First-principles data

r²SCAN+D3(BJ) run on Hf4ZrS9Te (space group P3m1), +3% uniaxial strain along [11-20], other dimensions held finished: lowest q = 0 optical phonon frequency ν_opt (minus sign if imaginary) = 11.64 cm^-1